Simulation summary

* ruthenium in place of an titanium atom in amorphous TiSi, averaged over the different sites: PBEsol on r²SCAN geometries (remark: not checked against measurements; a learned potential made the glass; sites were chosen for an easy hop of the host's atom) migration energy for exchange with a neighbouring Ti vacancy 0.93 eV
* Rh on Ti's site in amorphous TiSi, mean over sites: r2SCAN meta-GGA (remark: not checked against measurements; a learned potential made the glass; some hops don't start from their lowest state; sites were chosen for an easy hop of the host's atom) migration energy for exchange with a neighbouring Ti vacancy 0.74 eV
* beryllium in place of an titanium atom in amorphous Ti42C17N41, averaged over the different sites: RPBE on r²SCAN geometries (remark: not checked against measurements; a learned potential made the glass; sites were chosen for an easy hop of the host's atom) migration energy for exchange with a neighbouring Ti vacancy 0.81 eV
* Ir on Ti's site in amorphous TiB2, mean over sites: RPBE on r²SCAN geometries (remark: not checked against measurements; a learned potential made the glass; sites were chosen for an easy hop of the host's atom) migration energy for exchange with a neighbouring Ti vacancy 1.29 eV